| Compound | Space group | Case | Method | net spin magnetization integrated over the cell [μ_B] | Maximum local spin moment [μ_B] |
|---|---|---|---|---|---|
| Ba₃W₂O₉ | R3̄c | Ir_W center, substitution level 1/4 | AK13 | 3 | 1.528 |